Compound & Space group & Method & Remark & Result \\
\hline
Cs₂SeF₄Cl₂ & I4/m, #87 & TPSS & - & directionally averaged hole effective mass (harmonic mean) 3.812 m₀ \\
Sr₃SiO & Imma, #74 & HISS & - & directionally averaged hole effective mass (harmonic mean) 0.151 m₀ \\
MgZn₅S₄Te₂ & Cm, #8 & r2SCAN & doubtful & directionally averaged hole effective mass (harmonic mean) 0.540 m₀ \\
Li2Sc2STe3 & C2 & PBEsol & - & directionally averaged hole effective mass (harmonic mean) 2.003 m₀; VRH shear modulus G 6.08 GPa; Hill-averaged Young's modulus 16.98 GPa; Poisson's ratio (Hill) 0.397; longitudinal acoustic velocity (polycrystalline average) 3.136 km s⁻¹ \\
KLiMg₂Bi₂ & P4mm, #99 & PBEsol & doubtful & directionally averaged hole effective mass (harmonic mean) 0.336 m₀ \\
Na2ZrBr6 & Fm-3m & LDA & doubtful & directionally averaged hole effective mass (harmonic mean) 1.109 m₀ \\
Cd₃HgSTe₃ & P3m1, #156 & r2SCAN & doubtful: the gap is so narrow that the bands may be inverted & directionally averaged hole effective mass (harmonic mean) 0.117 m₀ \\
Na₂Li₂BaP₂ & R3̄m, #166 & SG4 & doubtful & directionally averaged hole effective mass (harmonic mean) 0.444 m₀ \\
NaIn₂BiI₆ & R3, #146 & vdW-DF3-opt2 & - & directionally averaged hole effective mass (harmonic mean) 4.118 m₀ \\
Al₂Sn₄O₁₁ & P1̄, #2 & optB88-vdW & doubtful & directionally averaged hole effective mass (harmonic mean) 5.001 m₀ \\
LiCuGa2Se4 & I-4 & vdW-DF & - & directionally averaged hole effective mass (harmonic mean) 0.401 m₀; VRH shear modulus G 18.29 GPa; Hill-averaged Young's modulus 47.25 GPa; second-order elastic constant C11 53.09 GPa; second-order elastic constant C12 29.17 GPa \\
HfZrSi₄C₆ & Cm, #8 & r2SCAN & - & directionally averaged hole effective mass (harmonic mean) 0.862 m₀; largest normal-mode wavenumber at the simulation cell's Brillouin-zone center 799.2 cm-1; energy of mixing ΔE_mix (reference states: HfSi₂C₃ and ZrSi₂C₃, both in space group Imm2) 0.476 meV per atom \\
K₃ScBr₆ & C2/m, #12 & PBEsol & doubtful & directionally averaged hole effective mass (harmonic mean) 5.401 m₀ \\
Ba₂LiO₂Br & R3̄m, #166 & r2SCAN & doubtful & directionally averaged hole effective mass (harmonic mean) 2.091 m₀ \\
Ca₄AsSeSCl & I4̄m2, #119 & WC & doubtful & directionally averaged hole effective mass (harmonic mean) 0.502 m₀ \\
Al₅PAs₃Sb & Imm2, #44 & PBEsol & doubtful & directionally averaged hole effective mass (harmonic mean) 0.259 m₀ \\
Al₂CS & I4̄2d, #122 & PBEsol & doubtful & directionally averaged hole effective mass (harmonic mean) 0.485 m₀ \\
BaCaPBr & R3m, #160 & r2SCAN & doubtful & directionally averaged hole effective mass (harmonic mean) 0.980 m₀ \\
RbNa2P & Pmmn & PBEsol+D3(BJ) & doubtful & directionally averaged hole effective mass (harmonic mean) 1.304 m₀ \\
AlGa₅Te₆ & Cm, #8 & r²SCAN+D3(BJ) & - & directionally averaged hole effective mass (harmonic mean) 0.385 m₀; largest normal-mode wavenumber at the simulation cell's Brillouin-zone center 366.4 cm-1; energy of mixing ΔE_mix (reference states: GaTe and AlTe, both in space group C2/m) -3.642 meV per atom \\
KNaZn₂Sb₂ & P3̄m1, #164 & r2SCAN & - & directionally averaged hole effective mass (harmonic mean) 0.141 m₀ \\
Pb3SnSe3Te & R3m & HSEsol & doubtful & directionally averaged hole effective mass (harmonic mean) 0.087 m₀ \\
LiMgTeI & R3m, #160 & LDA & - & directionally averaged hole effective mass (harmonic mean) 0.477 m₀; VRH shear modulus G 7.81 GPa; Hill-averaged Young's modulus 21.41 GPa; second-order elastic constant C11 43.81 GPa; second-order elastic constant C12 24.47 GPa \\
MgNbOsGa & F4̄3m, #216 & PBEsol & - & directionally averaged hole effective mass (harmonic mean) 0.463 m₀; VRH shear modulus G 65.00 GPa; Hill-averaged Young's modulus 174.3 GPa; second-order elastic constant C11 218.6 GPa; second-order elastic constant C12 165.0 GPa \\